Computed values

We ran HSE06 hybrid DFT on Br substituting for Te in Ag2In2Se3Te (C2) (1 in 4) (remark: doubtful: it includes the strain energy of another functional's geometry) and found that its substitution energy is 0.55 eV.

We ran vdW-DF-C09 on S substituting for C in rhombohedral graphite (C) (R-3m) (1 in 64) (remark: doubtful: it includes the strain energy of another functional's geometry) and found that its substitution energy is 3.65 eV.

When a substitutional Nb impurity at the Ru site (Nb_Ru) in TiSi2-type RuAl2 (1/8 substitution) is calculated with r²SCAN+rVV10, the substitution energy is 2.97 eV.

When a substitutional Pb impurity at the Nb site (Pb_Nb) (site 1 of 2) in niobium trisulfide-I (1/8 substitution) is calculated with r²SCAN+D3(BJ), the substitution energy is 3.58 eV.

When a substitutional Co impurity at the Au site (Co_Au) in TiAu4 (C2/m, #12) (1/24 substitution) is calculated with PET-OMat-S (machine-learned potential), the substitution energy is 0.39 eV.

We ran r²SCAN+rVV10 on Au substituting for Mg in CaMgS2O8 (P-3m1) (1 in 6) (remark: doubtful: it includes the strain energy of another functional's geometry) and found that its substitution energy is 9.25 eV.

We ran r²SCAN+SOC on a substitutional Rh impurity at the Nb site (Rh_Nb) in A15 Nb3Ir (1/24 substitution) and found that its substitution energy is 0.21 eV.

When a substitutional Li impurity at the Pd site (Li_Pd) in RhPdAgIn (F-43m, #216) (1/8 substitution) is calculated with MACE-MPA-0 (machine-learned potential), the substitution energy is -0.16 eV.

We ran HSE06 hybrid DFT on a substitutional Pb impurity at the Ca site (Pb_Ca) in alpha-calcium fluoride (1/16 substitution) and found that its substitution energy is 5.30 eV.

We ran DFT-LDA on a substitutional Te impurity at the P site (Te_P) in enargite-type copper selenophosphate (1/4 substitution) (remark: doubtful: it includes the strain energy of another functional's geometry) and found that its substitution energy is 1.27 eV.

We ran r2SCAN meta-GGA on a substitutional Nb impurity at the Sc site (Nb_Sc) in NiAs-type scandium monotelluride (1/24 substitution) and found that its substitution energy is 2.64 eV.

We ran HSE06 hybrid DFT on a substitutional Si impurity at the As site (Si_As) in Sc3AsS2 (P-3m1, #164) (1/4 substitution) and found that its substitution energy is 1.53 eV.

We ran AM05 on a substitutional Zn impurity at the Ni site (Zn_Ni) in ScNi2Al3 (P6_3/mmc, #194) (1/16 substitution) (remark: doubtful: it includes the strain energy of another functional's geometry) and found that its substitution energy is 1.19 eV.

We ran DFT (PBEsol) on a substitutional Ag impurity at the Ti site (Ag_Ti) (8-fold site) in Mn5Si3-type pentatitanium trisilicide (1/30 substitution) and found that its substitution energy is 2.38 eV.

When a substitutional I impurity at the Se site (I_Se) (site 1 of 2) in ScSe (scandium monoselenide) (P6_3/mmc, #194) (1/16 substitution) is calculated with r2SCAN meta-GGA, the substitution energy is 2.85 eV.

When a substitutional In impurity at the Al site (In_Al) (next to 1 C and 3 N) in Al6C3N2 (R-3m, #166) (1/18 substitution) is calculated with HSE06 hybrid DFT, the substitution energy is 2.39 eV.

When a substitutional W impurity at the Sc site (W_Sc) in ScNiZn4 (Pmma, #51) (1/4 substitution) is calculated with DFT-LDA (remark: doubtful: it includes the strain energy of another functional's geometry), the substitution energy is 2.72 eV.

When a substitutional Si impurity at the C site (Si_C) (site 1 of 2) in Ti2CN (P-1, #2) (1/6 substitution) is calculated with DFT-LDA (remark: doubtful: it includes the strain energy of another functional's geometry), the substitution energy is 4.03 eV.

We ran DFT-LDA on Cd substituting for Tl (site 1 of 2) in Tl6SI4 (P4/mnc) (1 in 24) (remark: doubtful: it includes the strain energy of another functional's geometry) and found that its substitution energy is 1.29 eV.

We ran HSE06 hybrid DFT on a substitutional Zn impurity at the Sc site (Zn_Sc) in wolframite-type scandium tantalate (P2/c, #13) (1/4 substitution) and found that its substitution energy is 8.85 eV.

We ran DFT (PBEsol) on a substitutional Hf impurity at the La site (Hf_La) in LaRuFeP2 (I-4m2, #119) (1/5 substitution) and found that its substitution energy is 1.66 eV.

When a substitutional Ti impurity at the Sc site (Ti_Sc) in Sc3Ir2CoSn3 (P-62m, #189) (1/9 substitution) is calculated with SevenNet-0 (machine-learned potential), the substitution energy is 0.61 eV.

When Pb substituting for Ag in Ba5Ag2Sn (Fmmm) (1 in 8) is calculated with r²SCAN+SOC (remark: doubtful: it includes the strain energy of another functional's geometry), the substitution energy is -1.38 eV.

When a substitutional Ga impurity at the Al site (Ga_Al) in NbCo3Al2 (P4/mmm, #123) (1/8 substitution) is calculated with r²SCAN+rVV10, the substitution energy is 0.58 eV.

When a substitutional Cu impurity at the Mg site (Cu_Mg) in MgSc2SnO6 (R3, #146) (1/4 substitution) is calculated with PET-OMat-S (machine-learned potential), the substitution energy is 5.12 eV.

When Ag substituting for Ru in RuO2 (Pa-3) (1 in 8) is calculated with r2SCAN meta-GGA, the substitution energy is 3.22 eV.

When As substituting for Ge in Ti4AlGeC2 (P-6m2) (1 in 4) is calculated with DFT-LDA (remark: doubtful: it includes the strain energy of another functional's geometry), the substitution energy is -0.31 eV.

We ran SevenNet-0 (machine-learned potential) on a substitutional Lu impurity at the Nb site (Lu_Nb) (7-fold site) in Nb5Te4 (I4/m, #87) (1/15 substitution) and found that its substitution energy is -0.95 eV.

We ran PET-OMAD-S (machine-learned potential) on Zn substituting for Mg in MgAu5Ag2 (C2/m) (1 in 4) and found that its substitution energy is 1.06 eV.

We ran r2SCAN meta-GGA on Pb substituting for Si (site 5 of 5) in Si5GeSn4 (C2) (1 in 15) and found that its substitution energy is 0.36 eV.

When In substituting for Sn in ZrRu2Sn (Fm-3m) (1 in 8) is calculated with rev-vdW-DF2, the substitution energy is 0.11 eV.

We ran MS1 on a substitutional Sb impurity at the Te site (Sb_Te) (site 5 of 5) in ordered Mg0.2Hg0.8Te (Cm, #8) (1/15 substitution) (remark: doubtful: it includes the strain energy of another functional's geometry) and found that its substitution energy is 1.10 eV.